Calculated properties

Zn₅Se₃Te₂ (space group Imm2) by DFT (PBEsol) => unit cell dimension a 4.115 angstrom, cell parameter along the b axis 20.59 angstrom, lattice constant c 5.788 angstrom, ρ 5.548 g cm⁻³, average nearest-neighbor distance 2.475 angstrom, shortest interatomic contact 2.436 angstrom